## In0.367Ga0.633N [P63mc], random alloy
r2SCAN results
mean nearest neighbour distances (In–N): 2.13 Å
mean nearest neighbour distances (Ga–N): 1.97 Å